DFT results

* gaseous Rh(iPr-amd)(chd), chd: 1,3-cyclohexadiene, iPr-amd: N,N'-diisopropylacetamidinato: PBE0-D3(BJ) coordination bond length Rh-N, central atom to ligand 2.083 Å, shortest Rh-C bond in the coordination sphere of the central atom 2.075 Å, maximum Rh-C distance between the central atom and its ligands 2.134 Å, IAO partial charge of the central Rh atom 0.54 e, Bader partial charge on the Rh centre 0.58 e
* RbAu4In2 (I4/mcm), r2SCAN structure: HSE06 areal ballistic conductance for transport normal to the (001) plane 0.507 ×10¹⁵ S/m², areal ballistic conductance for transport normal to the (100) plane 0.288 ×10¹⁵ S/m², areal ballistic conductance for transport normal to the (110) plane 0.276 ×10¹⁵ S/m², areal ballistic conductance for transport normal to the (101) plane 0.424 ×10¹⁵ S/m², areal ballistic conductance for transport normal to the (111) plane 0.392 ×10¹⁵ S/m²